At the r²SCAN+D3(BJ) level, S substituting for Br in TaCl3Br (Immm) (1 in 8) shows a lattice constant a of 6.902 Å, a lattice constant b of 8.133 Å, a lattice constant c of 9.257 Å, a mean distance from the doped site to its 2 nearest neighbours of 2.337 Å and a change in volume per atom of -0.286 %.